Simulation summary

S at the Σ11 (113)[1-10] symmetric tilt grain boundary in fcc Ir, 1.17 solute atoms per nm² by r2SCAN (remark: this method missed its lab check) => impurity segregation energy at its preferred segregation site, relative to its preferred site in bulk iridium (negative if bound) -0.90 eV